First-principles data

At the DFT-HSE06 level, 4H hexagonal Ag (+1% [11-20] uniaxial strain) shows a mean density of states in a window of roughly ±0.2 eV centred on E_F of 0.239 states/eV per atom and a mean magnitude of the group velocity on the Fermi surface of 15.75 10⁵ m/s.
According to WC, ordered Ta0.75Nb0.25Ru (I4/mmm, no. 139) has a mean density of states in a window of roughly ±0.2 eV centred on E_F of 0.827 states/eV per atom.
According to DFT-r2SCAN, YTiPt2 (P4/mmm, no. 123) (same cell size and shape as YHfPt2) has a mean density of states in a window of roughly ±0.2 eV centred on E_F of 0.694 states/eV per atom, a mean magnitude of the group velocity on the Fermi surface of 4.151 10⁵ m/s, a Hill shear modulus of 27.76 GPa, a Young's modulus E in the Hill approximation of 76.50 GPa, an elastic tensor component C11 of 134.4 GPa and an elastic tensor component C12 of 79.45 GPa.
At the DFT-r2SCAN level, FeRh4ZnSn2 (P4/mmm, no. 123) (remark: not the ground state) shows a mean density of states in a window of roughly ±0.2 eV centred on E_F of 0.460 states/eV per atom, a DOS spin polarization near E_F of -48.13 %, a maximum spin magnetic moment on a single atom of 3.410 μB and an orbital magnetic moment μ_L of the most magnetic species of 0.067 μB.
At the WC level, ordered Sb3Te0.5Se1.5 (Pm, no. 6) ((100)-plane biaxial strain: +3.6%, cell clamped out of plane) shows a mean density of states in a window of roughly ±0.2 eV centred on E_F of 0.424 states/eV per atom.
According to DFT-r2SCAN, infinite-layer nickelate GdNiO2 has a mean density of states in a window of roughly ±0.2 eV centred on E_F of 0.119 states/eV per atom, a DOS spin polarization near E_F of 71.89 % and a maximum spin magnetic moment on a single atom of 6.757 μB.
At the OFR2 level, Hf4VC2N3 (I4mm) shows a mean density of states in a window of roughly ±0.2 eV centred on E_F of 0.419 states/eV per atom.
At the MS-B86bl level, Zn8In (I4/mmm, no. 139) (remark: doubtful) shows a mean density of states in a window of roughly ±0.2 eV centred on E_F of 0.294 states/eV per atom.
At the HISS level, CaMg3La2Ni4 (C222, no. 21) (same cell size and shape as CaMg3La2Pt4) shows a mean density of states in a window of roughly ±0.2 eV centred on E_F of 0.496 states/eV per atom.
According to DFT-HSE06, Y2BiO2 (I4/mmm, no. 139) (uniaxial strain ∥ [100]: +3.6%, transverse dimensions constant) has a mean density of states in a window of roughly ±0.2 eV centred on E_F of 0.111 states/eV per atom.
According to DFT-HSE06, TaPt6Sn (P4/mmm) (-4.5% biaxial strain in the (001) plane, other dimensions held) has a mean density of states in a window of roughly ±0.2 eV centred on E_F of 0.396 states/eV per atom.
At the SCAN+rVV10 level, Ti3Si4Ge2 (C2, no. 5) shows a mean density of states in a window of roughly ±0.2 eV centred on E_F of 0.389 states/eV per atom.
According to DFT (LDA), Y4CNS2 (P2/m, no. 10) has a mean density of states in a window of roughly ±0.2 eV centred on E_F of 0.222 states/eV per atom.
At the r²SCAN+D3(BJ) level, BaRuAs (P4/nmm, no. 129) shows a mean density of states in a window of roughly ±0.2 eV centred on E_F of 0.644 states/eV per atom, a Hill shear modulus of 19.42 GPa, a Young's modulus E in the Hill approximation of 49.02 GPa, an elastic tensor component C11 of 109.0 GPa, an elastic tensor component C12 of 25.53 GPa and an elastic tensor component C13 of 14.71 GPa.
According to BLYP, LaPtAlO6 (P312, no. 149) ((10-10)-plane biaxial strain: -3%, cell clamped out of plane) has a mean density of states in a window of roughly ±0.2 eV centred on E_F of 0.889 states/eV per atom, a strain energy of 22.44 meV atom⁻¹ and a half-trace of the in-plane stress tensor (compression negative) of -9.220 GPa.
According to DFT-PBEsol, Co2Pd3Pt4 (C2/m, no. 12) has a mean density of states in a window of roughly ±0.2 eV centred on E_F of 1.102 states/eV per atom, a DOS spin polarization near E_F of -40.61 % and a maximum spin magnetic moment on a single atom of 2.018 μB.